Simulation summary

When KGe3AsS5 in P1, triclinic is calculated with HSE06, the calculated Eg^dir is 2.46 eV.
We ran r²SCANh on HfAuGa intermetallic in F-43m, cubic and found that its calculated Eg^dir is 1.55 eV and its volumetric mass density is 12.31 g/cc.
When AsSeS in Fdd2, orthorhombic is calculated with HSE06, the calculated Eg^dir is 2.00 eV.
When LiGeBO4 in I-4 is calculated with HSE06, the calculated Eg^dir is 7.08 eV.
We ran HSE06 on TlCdI2Cl in Pmc21, orthorhombic and found that its calculated Eg^dir is 2.44 eV.
When lutetium bismuth chloride (LuBiCl6) in Amm2, orthorhombic is calculated with HSE06, the calculated Eg^dir is 4.34 eV.
We ran HSE06 on Cs2GaSbBr6 in R-3, rhombohedral and found that its calculated Eg^dir is 0.64 eV.
We ran HSEsol on CsKCdTe2 in I-4m2 and found that its calculated Eg^dir is 1.45 eV and its volumetric mass density is 4.56 g/cc.